Task: estimate the PBEsol result for orthorhombic YZn₄In (Cmmm).
Answer: calculated E_g 0.0 eV

Q: What does HSE06 give for a neutral missing gold atom in tetragonal Pd₉Au₂Ag (P4/mmm) (24-atom cell)?
A: The average DOS within approximately ±0.4 eV of the Fermi level is 0.758 states/eV per atom.

Task: estimate the PBEsol result for carbon replacing boron in tetragonal BaAg₂BSe₄ (I-42m) (1 in 4).
Answer: average DOS within approximately ±0.4 eV of the Fermi level 0.304 states/eV per atom

Task: estimate the rev-vdW-DF2 result for a (0001)-oriented trigonal TaAlSi surface (P3₂12) (6.7 Å film).
Answer: average DOS within approximately ±0.2 eV of the Fermi level 0.715 states/eV per atom

Q: What does r2SCAN give for Sn substituting for In (site 2 of 2) in In2Ga5P7 (Cm) (1 in 4)?
A: The a-axis lattice constant is 13.11 Å, the b lattice parameter is 3.942 Å, the cell length c is 11.90 Å, the ⟨d⟩ from the doped site to its 4 NNs is 2.568 Å and the volume change per atom is 0.655 %.

Q: What does BEEF-vdW give for platinum replacing palladium in B19 TiPd (Pmma) (1 in 16)?
A: The average DOS within approximately ±0.4 eV of the Fermi level is 1.295 states/eV per atom.

Q: What does r2SCAN give for aluminum replacing boron (site 2 of 3) in hP12-tungsten diboride (P6₃/mmc) (1 in 32)?
A: The average DOS within approximately ±0.4 eV of the Fermi level is 0.262 states/eV per atom.

Task: estimate the PBEsol result for hexagonal TaNb₆C₂N₅ (P-6m2).
Answer: second-order elastic constant C33 813.2 GPa, second-order elastic constant C44 182.3 GPa and ν_H 0.246

Task: estimate the HSE06+D3(BJ) result for a sheet of TiAsS4 (P2/m) (2 layers).
Answer: average DOS within approximately ±0.2 eV of the Fermi level 0.210 states/eV per atom

Q: What does PBEsol give for trigonal Li₃AgLu₄Te₈ (P-3m1)?
A: The formation energy per atom is -1.1 eV/atom.

Q: What does PBEsol give for monoclinic BaCaCoN₂ (C2/m)?
A: The magnetic moment is 0.2 μB/atom.

Q: What does LDA give for tetragonal MnPd₄Cu₄ (I4/mmm)?
A: The average DOS within approximately ±0.2 eV of the Fermi level is 0.426 states/eV per atom, the near-E_F spin polarization is -1.21 % and the maximum local spin moment is 3.507 Bohr magnetons.

Task: estimate the HSE06 result for the (110) surface of IrCoGa2 (P4/mmm) (4.2 Å film).
Answer: calculated E_g 0.0 eV

Q: What does r2SCAN give for monoclinic CoRh₂Pd₁₂ (C2/m) (remark: doubtful: the cells may be in different spin or electronic states, so their differences needn't come from the stated change)?
A: The average DOS within approximately ±0.4 eV of the Fermi level is 1.151 states/eV per atom and the RhPd₄–CoPd₄ mixing energy (R-3m endmembers as reference) is -19.63 meV/atom.

Task: estimate the r2SCAN+D4 result for lanthanum replacing calcium in tetragonal Cs₂Ca₂PAs (P4mm) (1 in 8) (remark: doubtful).
Answer: total magnetic moment per cell 0.000 Bohr magnetons and maximum local spin moment 0.000 Bohr magnetons

Q: What does PBEsol give for a (100)-oriented film of ScNiC₂ (about 8 Å thick, with Fe for the outermost Ni)?
A: The WF is 3.9 eV.